Compound, Case, Functional, Remark, Result
amorphous In-Ga-Zn-O (In:Ga:Zn = 3:1:2), "Zn atom (bonded to 4 O; 3.78 Å from the defect) at an O vacancy holding one H (charge +1; as H on metal; the missing O was bonded to 3 In and 1 Zn; nearest metals Zn at 1.7 Å, In at 2.2 Å, In at 2.5 Å, In at 2.6 Å and In at 3.4 Å)", HSE06 on r2SCAN geometries, such values missed their lab check; a learned potential made the glass; includes a lasting rearrangement of the glass, electric quadrupole interaction constant C_Q(⁶⁷Zn) 30.1 MHz
a-In-Ga-O (cation ratio In:Ga = 3:1), "O atom (of a hydroxyl; neighbours Ga at 1.91 Å (which has 5 O), Ga at 1.95 Å (5 O); H at 0.978 Å; 0.98 Å from the defect) at interstitial H (charge +1; as a hydroxyl; nearest metals Ga at 2.4 Å, In at 2.5 Å, Ga at 2.5 Å, In at 2.6 Å and In at 3.3 Å), 1 eV broadening applied, energy calibrant: measured ZnO peak", r2SCAN with a full core hole, such values missed their lab check; a learned potential made the glass, "O K-edge XANES onset energy at σ = 0.25 Mb 534.24 eV; center of mass of the O K-edge XAS spectrum between 528 and 548 eV 539.98 eV; E_peak (O K-edge XAS, peak 1 of 3) 536.4 eV; energy of the 2nd of 3 peaks in the O K-edge XANES 539.5 eV; energy of the 3rd of 3 peaks in the O K-edge XAS spectrum 547.1 eV"
Ru on W's site in amorphous Ta40W35Si25, mean over sites, r2SCAN, a learned potential made the glass, Bader charge of Ru -1.08 e; V_B(Ru) 17.9 Å³; atomic magnetic moment of Ru 0.0 μB; NN distance around Ru 2.40 Å
coherently strained Al on Os(0001), 3 atomic layers, r2SCAN+rVV10, -, vacuum level relative to the Fermi level 4.00 eV; shortest bond from the contact layer to a substrate Os atom 2.63 Å; absolute Hirshfeld spin moment per atom of the top layer 0.00 μB